low-density a-InGaZnO4 model with ρ = 5.53 g·cm⁻³, Zn atom (bonded to 5 O; to 6 O without the defect; 2.47 Å from the defect) at an O vacancy (charge +2; the missing O was bonded to 1 In, 1 Ga and 2 Zn; nearest metals Ga at 2.4 Å, In at 2.5 Å, Zn at 2.5 Å, Zn at 2.8 Å and Ga at 3.2 Å) by LAK on r2SCAN geometries (remark: such values missed their lab check; a learned potential made the glass) -> ⁶⁷Zn C_Q -37.0 MHz